Calculated properties

r²SCAN gives SrAl2O4 (P21) an electronic permittivity by r2SCAN of 2.75.

r²SCAN predicts that YIn(AsO₄)₂ (I-4m2) has an electronic permittivity by r2SCAN of 3.55.

r²SCAN predicts that Ag2BeGeSe4 (I-4) has an electronic permittivity by r2SCAN of 8.03.

r²SCAN predicts that Zn₂InGaO₅ (P6₃/mmc) has an electronic permittivity by r2SCAN of 4.07.

r²SCAN gives Y2SiO5 (C2/c) an electronic permittivity by r2SCAN of 3.15.

Experiment gives ZnSnP2 (I-42d) an electronic permittivity of 8.08 (chalcopyrite, 300 K). r²SCAN gives chalcopyrite-type ZnSnP₂ an electronic permittivity by r2SCAN of 10.53.

r²SCAN gives Mg2Ga2Se3S2 (P-3m1) an electronic permittivity by r2SCAN of 5.84.

r²SCAN predicts that Ba3ZnTa2O9 (P-3m1) has an electronic permittivity by r2SCAN of 4.46.

r²SCAN gives AgRhS2 (P21/m) an electronic permittivity by r2SCAN of 12.05.

r²SCAN gives MgSn(BO₃)₂ (R-3) an electronic permittivity by r2SCAN of 3.17.

r²SCAN predicts that In(IO3)2(OH)·H2O (P-1) has an electronic permittivity by r2SCAN of 3.54.

r²SCAN gives Al₃O₃N (R-3m) an electronic permittivity by r2SCAN of 3.38.